Simulation summary

Formula & Symmetry & Case & Functional & Ionization potential (IP) [eV] \\
\hline
rhombohedral Hf2PtNiSi2 & R3m & (11-20) face, slab thickness = 8.3 Å & HSE12s & 4.10 \\